First-principles data

Compound & Space group & Functional & Remark & Calculated band gap [eV] \\
\hline
ZnIn$_2$GeN$_4$ & I$\bar{4}$2m & hybrid DFT (HSE06) & - & 1.57 \\
Al15BiAg16Se8S24 & P1 & hybrid DFT (HSE06) & - & 2.46 \\
ErAlGeO5 & Pbam & hybrid DFT (HSE06) & 4f levels left out & 5.93 \\
Al$_2$SiTe & C2/m & hybrid DFT (HSE06) & - & 0.47 \\